When neutral Sb on the In site ($\mathrm{Sb_{In}}$) (next to 1 As and 3 N) in rhombohedral In$_4$NAs$_2$Sb in R3m, #160 (32-atom supercell, referenced to the pure elements) is calculated with rev-vdW-DF2 (remark: doubtful: it includes the strain energy of another functional's geometry), the formation energy is 0.88 eV.
We ran DFT-r2SCAN on a neutral O vacancy (site 3 of 4) in HfW2TiO8 in Cmm2 (24-atom cell, from the pure elements) and found that its formation energy is 5.86 eV.
When a neutral Sr vacancy ($\mathrm{V_{Sr}}$) in hexagonal SrHfCu$_4$Al$_2$ in P$\bar{6}$m2, #187 (32-atom supercell, referenced to the pure elements) is calculated with SevenNet-l3i5 (machine-learned potential), the formation energy is 2.69 eV.
We ran DFT-r2SCAN on a neutral Al vacancy ($\mathrm{V_{Al}}$) (site 2 of 5) in trigonal ordered W$_{0.5}$Mo$_{0.5}$Al$_5$ in P312, #149 (36-atom supercell, referenced to the pure elements) and found that its formation energy is 2.10 eV.
When neutral Bi on the Se site ($\mathrm{Bi_{Se}}$) (site 2 of 2) in orthorhombic HBiSe$_2$O$_6$ in Cmc2$_1$, #36 (60-atom supercell, referenced to the pure elements) is calculated with rVV10, the formation energy is 0.39 eV.
When a neutral Te vacancy ($\mathrm{V_{Te}}$) in monoclinic ordered ZrSe$_{1.5}$Te$_{0.5}$ in C2/m, #12 (36-atom supercell, referenced to the pure elements) is calculated with HSE06+D3(BJ) (remark: doubtful: it includes the strain energy of another functional's geometry), the formation energy is 3.05 eV.
We ran DFT-HSE06 on a neutral Ni-on-Pt antisite (site 3 of 3) in Sr2Pt4NiGe3 in P-4m2 (30-atom cell, from the pure elements) (remark: doubtful: it includes the strain energy of another functional's geometry) and found that its formation energy is 1.10 eV.
We ran DFT-HSE06 on a neutral O vacancy ($\mathrm{V_{O}}$) in tetragonal Y$_4$In$_2$O in I4/mmm, #139 (35-atom supercell, referenced to the pure elements) (remark: doubtful: it includes the strain energy of another functional's geometry) and found that its formation energy is 6.12 eV.
When a neutral Mg vacancy in MgPdGa in I4mm (27-atom cell, from the pure elements) is calculated with DFT-PBEsol, the formation energy is 1.42 eV.
When neutral H at an interstitial site ($\mathrm{H_{i}}$) in cubic YbCu$_4$Cd in F$\bar{4}$3m, #216 (24-atom supercell, referenced to the pure elements) is calculated with r2SCAN+SOC (remark: doubtful: it includes the strain energy of another functional's geometry), the formation energy is 0.27 eV.
We ran DFT (LDA) on a neutral Ag vacancy ($\mathrm{V_{Ag}}$) in cubic NaAg$_3$HfS$_4$ in P$\bar{4}$3m, #215 (36-atom supercell, referenced to the pure elements) (remark: doubtful: it includes the strain energy of another functional's geometry) and found that its formation energy is 1.30 eV.
When a neutral Ga vacancy ($\mathrm{V_{Ga}}$) (next to 4 N) in hexagonal Ga$_3$N$_2$As in P6$_3$mc, #186 (48-atom supercell, referenced to the pure elements) is calculated with optB86b-vdW (remark: doubtful: it includes the strain energy of another functional's geometry), the formation energy is 1.46 eV.